r2SCAN (our DFT code, free layers: 2, k points: 16, layers: 4) predicts that the -4%-strained Co(1 ML)/Rh(111) surface with adsorbed oxygen (remark: may be unconverged) has a change in work function at a coverage of 1/4 monolayer of 0.48 eV. r2SCAN (VASP, four layers) gives oxygen on Y(0001) (remark: may be unconverged) a change in work function at a coverage of 1/4 monolayer of 0.13 eV. HSE06 (our DFT code, free layers: 2, k points: 18, layers: 4) predicts that oxygen on a monolayer of Hf on Nb on Hf(0001) (remark: may be unconverged) has a change in work function at a coverage of 1/4 monolayer of -0.24 eV.